First-principles data

Formula & Symmetry & Method & Remark & Result \\
\hline
Ca$_2$FeTa$_2$O$_8$ & C2/c & DFT-HSE06 & - & maximum magnitude of the atomic-sphere moment μ(Fe) 3.43 μB \\
ordered NiGa$_{0.25}$Al$_{0.75}$ & P4/mmm & DFT-r2SCAN & - & DOS at the Fermi level 0.40 per eV per atom \\
C$_8$H$_{12}$Ag$_2$N$_4$O$_6$S & C2/c & r²SCAN+rVV10 & - & ⟨V$_{Bader}$⟩(Ag) 20.5 Å³; ⟨V$_{Bader}$⟩(C) 9.2 Å³; ⟨V$_{Bader}$⟩(O) 16.6 Å³; ⟨V$_{Bader}$⟩(N) 12.4 Å³; ⟨V$_{Bader}$⟩(H) 4.1 Å³; ⟨V$_{Bader}$⟩(S) 3.5 Å³ \\
MgMn$_5$Cl$_{12}$ & C2/m & r²SCAN+U+rVV10 & - & effective mass of electrons along the crystallographic b axis 1.2 mₑ; electron effective mass along a 1.2 mₑ \\
LiSmSn$_2$ & Cmcm & DFT-r2SCAN & - & Sm 5d partial density of states at the Fermi level per eV per Sm atom 0.48; Sn 5s partial density of states at the Fermi level per eV per Sn atom 0.046; Sn 5p partial density of states at the Fermi level per eV per Sn atom 0.22 \\
Mg$_5$In$_3$ & Cmmm & DFT-r2SCAN & - & plasma frequency ω$_p$ 7.42 eV; r.m.s. Fermi speed 11.2 ×10⁵ m/s; ρ$_0$ × λ 10.5 ×10⁻¹⁶ Ω m²; minimum plasma frequency 7.18 eV; maximum plasma frequency 7.54 eV; ρλ along the most favorable axis 10.1 ×10⁻¹⁶ Ω m² \\
Na$_2$DyHoS$_4$ & P2/m & r²SCAN shifted to the HSE06 gap & 4f levels left out & energy at which direct absorption first reaches 1 per micrometre 4.01 eV; calculated absorption onset energy minus bandgap 0.81 eV; energy at which direct absorption first reaches 10 per micrometre 4.07 eV; direct contribution to the absorption coefficient at 589 nm 0.00 per μm; ideal solar cell efficiency for a 0.5 μm thick absorber with direct absorption only 0.0 % \\
C$_{10}$H$_{13}$N$_2$O$_7$Re & P$\bar{1}$ & r²SCAN+rVV10 & - & average electron effective mass 13.00 mₑ \\
Y$_2$Au$_3$Si$_2$ & C2/m & DFT-r2SCAN & - & unscreened plasma energy of the conduction electrons 3.43 eV; lowest unscreened intraband plasma energy over electric-field directions 2.32 eV; energy of the lowest-lying plasmon 14.74 eV; percentage of solar radiation absorbed by an opaque slab 47 %; T$_{vis}$ of a 10 nm film 21 %; width of the hyperbolic region 0.00 eV \\
NiGe (nickel germanide) & P6$_3$/mmc & DFT-r2SCAN & - & absolute value of the nuclear quadrupole coupling constant of germanium 24.3 MHz; highest Ge NQR frequency 4.05 MHz \\
V$_8$Al$_3$ & C2/m & DFT-r2SCAN & - & volume 13.8 Å^3/atom \\
CuAg8 & P-31m & DFT-r2SCAN & - & volume-normalised absorption cross-section of a small spherical particle in water over 400–700 nm 50 μm²/μm³; volume-normalised absorption cross-section of a small spherical particle in water over 700–1350 nm 0.37 μm²/μm³ \\